First-principles data

Within r2SCAN, a Si dangling bond (backed by three Si, a centre of the Pb family) near the interface of Si(001) surface covered with Si4O5N2 (0.9 Å into the Si from interface 1, total charge +1, reaction: Si-H → bare Si + H on a nearby anion) (remark: one path at one site in one model; the same calculation in HSE06 missed its lab check) is found to have an energy of the final state relative to the neutral passivated site alone and a hole at the valence edge of Si of 1.53 eV.